Q: What does LDA give for Sn3GeSi9C [Cm] (remark: doubtful: it includes the strain energy of another functional's geometry)?
A: The energy of mixing ΔE_mix (reference states: Ge₄Si₉C and Sn₄Si₉C, both in space group Cm) is 7.798 meV atom⁻¹.